Q: What does r²SCAN+U give for TiMn8Sr5Ba4O27 in R3m, rhombohedral?
A: The crystal density is 5.40 g cm⁻³ and the E_hull (compound itself excluded from the hull) is 34 meV atom⁻¹.